AcCo2PaO6 (space group R-3, #148); r2SCAN+U; site moments (Co): 2.57 μB; site moments (O): 0.08 μB
K2NiCrSe4 (space group Fddd, #70); r2SCAN+rVV10; site moments (Ni): 1.00 μB; site moments (Cr): -1.75 μB; site moments (Se): 0.14 μB
K4MgPu3O12 (space group Im-3m); DFT-r2SCAN; site moments (Pu): 2.00 μB
Ni3PtCu (space group C2/m, #12); DFT-r2SCAN; site moments (Pt): 0.26 μB
Ti2TaAuC (space group P4/mmm); DFT-r2SCAN; site moments (Ti): 0.23 μB; site moments (Ta): 0.10 μB; site moments (Au): 0.04 μB
CrRh5Pd2 (space group I4/mmm, #139); DFT-r2SCAN; site moments (Cr): 2.53 μB; site moments (Pd): -0.21 μB
Mn5VO12 (space group C2/m, #12); r2SCAN+U+rVV10; site moments (V): 0.81 μB
Sc2CuSb (space group Amm2, #38); DFT-r2SCAN; site moments (Cu): 0.04 μB
Nb6PtSn (space group Pm-3, #200); DFT-r2SCAN; site moments (Nb): 0.11 μB; site moments (Pt): 0.13 μB
CrNi9In2 (space group P4/mmm, #123); DFT-r2SCAN; site moments (Cr): 2.30 μB
Sc8Zr2In (space group C2/m, #12); DFT-r2SCAN; site moments (Zr): -0.07 μB
La2MgVO6 (space group R-3); r2SCAN+U; site moments (V): 0.79 μB
FeNi (space group C2/m, #12); DFT-r2SCAN; site moments (Fe): 2.94 μB; site moments (Ni): 0.78 μB [lab value: Fe0.5Ni0.5 (alloy, Fm-3m): ordered moment = 2.54 μB (single crystal, for Fe, 300 K, disordered, neutron scattering), ordered moment = 0.78 μB (single crystal, for Ni, 300 K, disordered, neutron scattering)]
InTiVI6 (space group C2); r2SCAN+U+rVV10; site moments (Ti): 1.02 μB; site moments (V): 2.67 μB
PuZrF7 (space group P21, #4); r2SCAN+U; site moments (Pu): 4.39 μB
BiCmBr6 (space group C2, #5); r2SCAN+rVV10; site moments (Cm): 6.75 μB